Simulation summary

B11 TiAu in P4/nmm was studied in r2SCAN, where its magnetic moment equals 0.0 Bohr magnetons per atom.
Within r2SCAN, Y2Ir2In in No. 71 is found to have a solar absorption efficiency of a flat surface of 47 %, a plasmonic quality factor −ε_1/ε_2 at 300 nm of 0.19, a reflectance R at λ = 300 nm of 48 %, a visible light transmittance of a film 10 nm thick of 33 %, a polarised reflectance contrast ΔR at 300 nm of 11 points and an ω_p,mid/ω_p,max (principal values) of 0.77.
SrCu2P2 in No. 139 was studied in r2SCAN, where its mean atomic volume equals 17 Å³ per atom.
BaGe in No. 63 was studied in r2SCAN+rVV10, for the best-conducting or the mean polarisation, where its lowest plasmon energy ħω_p (highest-conductivity or averaged polarization) equals 9.45 eV.
Cs3SbSe4 in No. 36 was studied in r2SCAN+rVV10, where its ρ_calc equals 4.34 g/cc, its E_compound − E_competing phases equals 30 meV/atom and its energy of cohesion equals 3.05 eV/atom.
Within r2SCAN, Rh2AgSn in No. 225 is found to have an E_f of -0.3 eV/atom.
Within r2SCAN, MoCrCoP3 in No. 186 is found to have a magnetic moment of 0.0 Bohr magnetons per atom.
Within r2SCAN+rVV10, NaCrTe2 in No. 164 is found to have a computed VBM–CBM gap of 0.6 eV.